Simulation summary

Nb2AlN [#194] was studied in DFT-PBEsol, where its ρ(300 K) equals 35.1 μΩ-cm.
Sc3AlO [#194] was studied in DFT-r2SCAN, where its ρ(300 K) equals 87.2 μΩ-cm.